At the r2SCAN level, Ti8C3P2N3 (P-3m1) shows a CIELAB lightness of 76, an a* (CIELAB colour) of 5, a b* coordinate in CIELAB colour space of 5 and a CIELAB chroma C* of 7.